Calculated properties

When the Ru–In pair (neutral atoms, isolated) (lowest electronic state found, head-on collision, vs. center-of-mass energy) is calculated with scalar-relativistic MP2 (remark: not checked against measurements), the minimum internuclear distance at a collision energy of 1 eV is 1.976 Å, the minimum internuclear distance at a collision energy of 3 eV is 1.867 Å, the minimum internuclear distance at a collision energy of 100 eV is 1.199 Å and the minimum internuclear distance at a collision energy of 300 eV is 0.942 Å.